DFT results

Compound, System, Method, Average effective coordination number of Zr, Mean bond length around Zr [Å], Average effective coordination number of O, Mean bond length around O [Å]
polar orthorhombic (Pca21) ZrO2, (001) film at +3% biaxial strain, r2SCAN+rVV10, 6.4, 2.158, 3.3, 2.159